Computed values

r2SCAN run on Sc4RhPt2Ag (R-3m) finished: CIE 1976 lightness = 75, CIE a* = -2, CIELAB b* = 30, chroma (C*ab) = 30